compound  space group  method  remark  enthalpy of mixing ΔH_mix from the P3m1 end members AlBN2 and AlBP2 [meV/atom]
Al2B2P3N  P3m1  DFT (r2SCAN)  doubtful: it includes the strain energy of another functional's geometry  -10.36
AlBPN  P3m1, #156  DFT (PBE)  doubtful: the cell and its end members may not have kept one structure  -184.7